Computed values

A film, in (001) orientation, of CuNb2 (t ≈ 9 Å, outermost Nb atoms replaced with V) was studied in v2-sregTM, where its work function equals 3.58 eV.
Within PBEsol, the (110) face of MoTa3W4 (P4/mmm, #123) (9.0 Å thick) is found to have a work function of 4.79 eV.
Within r2SCAN-L, a film, in (001) orientation, of scandium monogermanide (ScGe) (t ≈ 10 Å, outermost Sc atoms replaced with Lu) is found to have a work function of 2.71 eV.
Within HISS, an ultrathin sheet of HfSe8Ti2V (P2/m, #10) (thickness 1 layer) (remark: doubtful: this k-mesh is coarse for a metal) is found to have a work function of 6.47 eV.
Within PBEsol, the (11-20) face of AgAu2Mg4Rh (R-3m, #166) (4.5 Å thick) is found to have a work function of 3.75 eV.
Within vdW-DF2, a neutral Cl-on-Zr antisite in a sheet of ZrCl (36-atom cell) (remark: doubtful) is found to have a work function of 4.55 eV.
Within LDA, Bi substituting for Te (site 1 of 3) in a sheet of V2Te3 (16.7% Bi) (remark: doubtful) is found to have a work function of 4.77 eV.
Within r²SCAN, the (101) face of Ba5Ca (P4/mmm, #123) (13.7 Å thick) is found to have a work function of 2.25 eV.
The (010) face of Al3Au2Hf2IrZr (Amm2, #38) (5.8 Å thick) was studied in HSE06, where its work function equals 3.52 eV.
Within PBEsol, the (11-20) face of Ni2RhTe6 (P-31m, #162) (6.7 Å thick) is found to have a work function of 5.03 eV.
The (010) face of La2Pd2Pt (Immm, #71) (13.3 Å thick) was studied in r²SCAN, where its work function equals 3.44 eV.
Within HISS, an ultrathin sheet of Hf2Se3TaTe3 (Cm, #8) (2-layer stack) (remark: doubtful) is found to have a work function of 4.82 eV.